DFT results

RPBE//rev-vdW-DF2 predicts that CC(O)CHCO/Ru(101̄1) (remark: the same calculation in rev-vdW-DF2 missed its lab check) has a formation energy referenced to gas-phase CH₄, H₂O and H₂ of 6.17 eV.